DFT (r2SCAN) predicts that La2MoN4 in P21/c has a closest Mo–N contact distance of 1.82 Å and a closest La–N contact distance of 2.38 Å.
r2SCAN+rVV10 predicts that C12H8MoN2O4Zn in P21/m has a closest H–C contact distance of 1.08 Å, a closest N–C contact distance of 1.32 Å, a C–C nearest-neighbor distance of 1.36 Å, a closest Mo–O contact distance of 1.73 Å and a closest Zn–O contact distance of 1.98 Å.
r2SCAN+rVV10 gives Cs4MnSe4 in Ccce a closest Mn–Se contact distance of 2.34 Å and a closest Cs–Se contact distance of 3.58 Å.
DFT (r2SCAN) gives BaPu(PO4)2 in C2/m a closest P–O contact distance of 1.51 Å, a closest Pu–O contact distance of 2.20 Å and a closest Ba–O contact distance of 2.77 Å.